InGeS3 (C2/m)
functional: r2SCAN+D3(BJ)
volume per atom: 22.6 Å³/atom

InGa5P2As4 (Pmm2), neutral As vacancy (site 4 of 4), 24-atom cell
functional: DFT (r2SCAN)
remark: doubtful
total spin magnetic moment of the cell: 0.469 Bohr magnetons
maximum local spin moment: 0.051 Bohr magnetons